When HfN (Fm-3m) is measured, a = 4.518 Å (fcc) and the density is 13.8 g/cm³ (NaCl type, X-ray density). When δ-hafnium mononitride is calculated with PBEsol, the a-axis lattice constant is 4.501 Å, the ρ_calc is 14.02 g cm⁻³, the mean distance to the closest neighbouring atom is 2.251 Å and the average distance between Hf and its 6 nearest neighbours is 2.251 Å. When the (010) surface plane of Nb₃CN₂ [Immm] (thickness t = 8.8 Å) is calculated with PBE, the mean distance to the closest neighbouring atom is 2.160 Å, the vertical distance between the film's topmost and bottommost nuclei is 7.020 Å and the shortest nearest-neighbor distance is 2.102 Å. When the (100) surface plane of Li₂Mg [Cmcm] (thickness t = 4.9 Å) is calculated with BLYP, the work function Φ is 1.85 eV. We ran PBE on the (100) surface plane of ordered ReSi₀.₅Ge₀.₅ [P2₁] (thickness t = 4.9 Å) and found that its electronic density of states near the Fermi level (within about 0.2 eV) is 0.744 states/eV per atom. When the (111) surface plane of L12 Ag₃In (thickness t = 4.9 Å) is calculated with r²SCAN+D4 (remark: doubtful), the electronic density of states near the Fermi level (within about 0.2 eV) is 0.299 states/eV per atom. We ran PBE on Sn₃PtS₃Se₃Te₂ [Pm] (remark: doubtful: it includes the strain energy of another functional's geometry) and found that its alloy formation enthalpy from the Pm parent compounds Pt₄S₃Se₃Te₂ and Sn₄S₃Se₃Te₂ is 5.788 meV/atom. When bulk Ga2O3 (α (corundum), R-3c) is measured, the smallest direct gap is 5.3 eV. We ran HSE06@PBE on the (0001) surface plane of corundum-type gallia (thickness t = 4.5 Å) and found that its computed minimum direct energy gap is 4.141 eV. We ran PET-OMat-S (machine-learned potential) on MgCo₆Si₅Ge [P-6m2] (remark: doubtful: the cell and its end members may not have kept one structure) and found that its alloy formation enthalpy from the P6/mmm parent compounds MgCo₆Ge₆ and MgCo₆Si₆ is 12.97 meV/atom. When TiCuAl₃ [P3m1] is calculated with PBEsol, the electronic density of states near the Fermi level (within about 0.4 eV) is 0.570 states/eV per atom. When bulk CdSe (hexagonal, P63mc) is measured, the band gap is 1.75 eV. We ran HSE06@PBE on the (10-10) surface plane of hexagonal cadmium(II) selenide (thickness t = 11.2 Å) and found that its computed band gap E_g is 1.93 eV. We ran LDA on the (11-20) surface plane of GaInAsBi [P3m1] (thickness t = 6.5 Å) and found that its conduction band minimum below the vacuum level is 4.53 eV. We ran PBE on the (100) surface plane of ordered Ge₀.₅Si₀.₅O₂ [P-42₁m] (thickness t = 6.5 Å) and found that its ionization potential (IP) is 8.43 eV. We ran rev-vdW-DF2 on a 2D slab of GeSb₂Se₄ [R3m] (2-layer-thick film) (remark: doubtful) and found that its work function Φ is 5.80 eV. We ran PBEsol on Ga₂AlBAs₄ [P3m1] and found that its ΔH_f is -0.11 eV/atom. When a neutral Si vacancy in Co3NiSi8 [Pm-3m] (24-atom cell) is calculated with LDA, the electronic density of states near the Fermi level (within about 0.4 eV) is 0.365 states/eV per atom. When Ge₂Sn₄S₃Se₃ [P2/m] is calculated with PBEsol, the cell volume per atom is 23.3 Å3/atom. When Sn3SiC4 [P-43m] is calculated with PBE+rVV10L (remark: doubtful: it includes the strain energy of another functional's geometry), the alloy formation enthalpy from the F-43m parent compounds SiC and SnC is 64.90 meV/atom. We ran PBE+D4 on the (11-20) surface plane of ordered InP₀.₅Sb₀.₅ [R-3m] (thickness t = 4.0 Å) (remark: doubtful: it includes the strain energy of another functional's geometry) and found that its γ_surf is 0.62 J m-2. When a (001)-oriented film of table salt (~14 Å thick, outermost Na replaced by Li) is calculated with PBE, the conduction band minimum below the vacuum level is 2.16 eV. We ran PET-OMat-S (machine-learned potential) on a sheet of Nb3S3TeSe2 and found that its ΔH_f is -0.87 eV/atom. We ran LDA on the (010) surface of YGaAl2N4 [C2/m] (6.1 Å film) and found that its computed band gap E_g is 1.08 eV. When Al replacing Sn (site 1 of 2) in a sheet of CdSn₃O₄ (dopant: Al, 16.7%) is calculated with r2SCAN (remark: doubtful: the average over energy may be far from the value at the Fermi level itself, and can even change the other way), the electronic density of states near the Fermi level (within about 0.4 eV) is 0.175 states/eV per atom. We ran r2SCAN on the (100) surface plane of LaGeSi [I-4m2] (thickness t = 8.6 Å) (remark: doubtful: it includes the strain energy of another functional's geometry) and found that its γ_surf is 0.97 J m-2. We ran r2SCAN on the (100) surface plane of ordered MoSi₀.₅Ge₀.₅ [P2₁] (thickness t = 14.8 Å) and found that its electronic density of states near the Fermi level (within about 0.2 eV) is 0.636 states/eV per atom.